Zn3STe2 (space group C222), neutral Zn interstitial, 24-atom cell, from the pure elements by AM05 (remark: doubtful: it includes the strain energy of another functional's geometry) -> formation energy 1.72 eV
In$_3$Ga$_5$P$_2$As$_6$ (space group No. 1), neutral phosphorus-site vacancy (site 2 of 2), 32-atom supercell, referenced to the pure elements by DFT (LDA) (remark: doubtful: it includes the strain energy of another functional's geometry) -> formation energy 2.72 eV
CdO (space group P63mc), neutral O vacancy (site 1 of 2), 32-atom cell, O-rich by DFT (LDA) (remark: doubtful: it includes the strain energy of another functional's geometry) -> formation energy 2.81 eV
BaMg$_4$Ge$_3$ (space group No. 123), neutral barium self-interstitial, 32-atom supercell, referenced to the pure elements by PET-MAD-S 1.6 (machine-learned potential) -> formation energy 2.04 eV